Simulation summary

Q: What does DFT (LDA) give for a CuInP2S6-type monolayer of CuBiP2Se6 at the transition state of uniform reversal with its dipole like the polar form's (polar form with dipole up, applied vertical field D/ε0, positive upward, atoms fixed) (remark: not checked against measurements)?
A: The energy relative to its polar form at -2 V/nm is 30.64 meV per 10-atom cell, the energy relative to its polar form at -1 V/nm is 33.58 meV per 10-atom cell, the energy relative to its polar form at -0.4 V/nm is 35.39 meV per 10-atom cell, the energy relative to its polar form at 0 V/nm is 36.61 meV per 10-atom cell, the energy relative to its polar form at 0.4 V/nm is 37.84 meV per 10-atom cell and the energy relative to its polar form at 1 V/nm is 39.73 meV per 10-atom cell.